Simulation summary

DFT (LDA) predicts that TaMoS₂Se₂ (P6̄m2) ((0001) biaxial strain, ε = +2.4%) has a DOS near E_F (about ±0.2 eV) of 0.436 states/eV per atom, an elastic strain energy of 15.87 meV/atom and an average in-plane stress (σ_xx + σ_yy)/2 (tensile > 0) of 5.563 GPa. MACE-MPA-0+D3(BJ) (machine-learned potential) gives ordered Mg₀.₅Zn₀.₅O (P3m1) an atomic volume of 12.0 Å^3/atom.